Simulation summary

formula & space group & case & method & remark & result \\
\hline
tetragonal TiNbN₂ & P4/mmm, tetragonal & - & DFT (PBEsol) & doubtful: it includes the strain energy of another functional's geometry & relative total energy (P2/m phase taken as zero) 15.70 meV per atom \\
monoclinic EuZnAlP₂ & P2₁/m, monoclinic & +1.5% uniaxial strain along [010] & DFT (PBE) & - & a 6.568 angstrom; b-axis lattice constant 4.243 angstrom; unit-cell edge length c 7.168 angstrom; mass density 5.092 g/cm^3; ⟨dNN⟩ 2.528 angstrom; shortest Zn nearest-neighbour distance 2.474 angstrom \\
monoclinic ordered Hf₀.₅Zr₀.₅O₂ & Pc, monoclinic & -2.4% biaxial strain in the (001) plane & DFT (PBEsol) & - & volume per atom 10.8 Å^3/atom \\
cubic CoZnAl & F4̄3m, cubic & - & DFT (PBE) & without LO-TO splitting & highest optical phonon frequency at Γ 291 1/cm \\
rhombohedral Co₃PtSi₄ & R3, rhombohedral & - & DFT (PBEsol) & - & density of states within about 0.2 eV of the Fermi energy 0.426 states/eV per atom \\
monoclinic TaW₆Mo & P2/m, monoclinic & +1% biaxial strain in the (001) plane & DFT (PBEsol) & - & volume per atom 16.0 Å^3/atom \\
trigonal SnMoS₂Se₂ & P3m1, trigonal & +0.8% biaxial strain in the (0001) plane & r2SCAN+rVV10 & - & density of states within about 0.2 eV of the Fermi energy 0.169 states/eV per atom \\
orthorhombic RbV₂O₅ & Pmmn, orthorhombic & - & r2SCAN+rVV10 & doubtful: it includes the strain energy of another functional's geometry & formation energy from the elements -2.60 eV per atom \\